Computed values

crystal	space group	system	theory	remark	result
SrZnSbF	P4/nmm, tetragonal	(101) facet, terminated by Sr over ZnF, from the bulk band edges	DFT (r2SCAN)	-	ionization potential 2.73 eV
Zn$_{0.857}$Ge$_{0.143}$Te	F-43m, cubic	random substitutional alloy	r2SCAN+rVV10	-	mixing energy 16.4 meV/atom; interaction parameter 0.269 eV per shared site; density 5.58 g/cm³; volume above Vegard's law -1.3 %
Ta$_{4}$SiC$_{2}$	Cmcm, orthorhombic	(001) facet, terminated by Ta over C	DFT (r2SCAN)	-	work function 3.73 eV
Ba(BF$_{4}$)(PF$_{6}$)	P-62m, hexagonal	neutral V$_\text{Ba}$, 2d (1/3, 2/3, z) with z = 0.5, Ba-rich chemical potentials	DFT (r2SCAN)	-	unrelaxed formation energy 16.29 eV; change of net moment 2 μB
1T-SnSe$_{2}$	-	As$_\text{Se}$, optimal growth conditions for forming the defect	r2SCAN+rVV10 with HSE06 band edges	-	formation energy with Fermi level at valence band top (charge +3) -1.00 eV; formation energy with Fermi level at valence band top (charge +2) 0.04 eV; formation energy with Fermi level at valence band top (charge +1) 0.49 eV; formation energy with Fermi level at valence band top (charge 0) 1.44 eV; formation energy with Fermi level at valence band top (charge -1) 2.10 eV
BaAl$_{2}$Te$_{4}$	P4/nbm, tetragonal	Al$_\text{i}$	r2SCAN+rVV10 with HSE06 band edges	further charges may be stable	zero phonon line (electron capture at charge +2) 2.03 eV; relaxation energy (electron capture at charge +2) 0.54 eV; mean phonon energy (electron capture at charge +2) 22 meV; lower bound on the Huang Rhys factor (electron capture at charge +2) 23.9; classical barrier to nonradiative capture (electron capture at charge +2) 1.05 eV; emission peak if radiative (electron capture at charge +2) 1.50 eV
hexagonal La$_{2}$O$_{3}$	P-3m1, trigonal	nearest-neighbor H$_\text{i}$–V$_\text{La}$ pair	DFT (r2SCAN)	the host may rearrange around v_La–H_i(+1); the host may rearrange around v_La–H_i(0)	transition level above valence band (+1/0) 0.27 eV
CuMg$_{2}$InS$_{4}$	I-42m, tetragonal	Zn$_\text{In}$, optimal growth conditions for forming the defect	r2SCAN with HSE06 band edges	further charges may be stable	formation energy with Fermi level at valence band top (charge 0) 1.00 eV; formation energy with Fermi level at valence band top (charge -1) 1.66 eV
ZnTe	P6$_{3}$mc, hexagonal	V$_\text{Te}$, Wyckoff position 2b at (1/3, 2/3, 0.84)	DD-RSH-CAM	further charges may be stable	transition level above valence band (+2/0) 0.92 eV; transition level below conduction band (+2/0) 1.89 eV; transition level above valence band (0/-2) 1.87 eV; transition level below conduction band (0/-2) 0.95 eV
Fe$_{2}$TaTe$_{3}$	P2$_{1}$/m, monoclinic	-	r2SCAN+rVV10	-	nearest neighbours (Fe–Fe) 2.37 Å; nearest neighbours (Fe–Te) 2.63 Å; nearest neighbours (Ta–Te) 2.74 Å
monoclinic ZrO$_{2}$	-	nearest-neighbor Ga$_\text{Zr}$–F$_\text{O}$ pair	hybrid DFT (HSE06)	-	transition level above valence band (+1/0) 0.50 eV; transition level below conduction band (+1/0) 4.71 eV; transition level above valence band (0/-2) 4.94 eV; transition level below conduction band (0/-2) 0.26 eV
Al$_{2}$S$_{3}$	R-3c, rhombohedral	(0001) facet, terminated by Al over 3 S, from the bulk band edges	hybrid DFT (HSE06)	-	electron affinity 4.35 eV
baddeleyite-type HfO$_{2}$	-	nearest-neighbor H$_\text{i}$–Al$_\text{Hf}$ pair	PBE0	-	transition level above valence band (+1/0) 0.85 eV; transition level above valence band (0/-2) 4.82 eV
rock-salt LaSe	Fm-3m, cubic	(100) facet, terminated by LaSe over LaSe	r2SCAN+rVV10	-	outer atoms move out from slab middle (La) -0.18 Å; outer atoms move out from slab middle (Se) 0.18 Å
WO$_{3}$	P2$_{1}$/c, monoclinic	Co$_\text{i}$	hybrid DFT (HSE06)	-	zero phonon line (electron capture at charge +3) 2.27 eV; relaxation energy (electron capture at charge +3) 0.97 eV; mean phonon energy (electron capture at charge +3) 68 meV; lower bound on the Huang Rhys factor (electron capture at charge +3) 14.1; classical barrier to nonradiative capture (electron capture at charge +3) 0.44 eV; emission peak if radiative (electron capture at charge +3) 1.30 eV
Fe6Al2B	P-62m	(0001) surface, ending in Fe3Al2 over Fe3B	DFT (r2SCAN)	-	work function 4.14 eV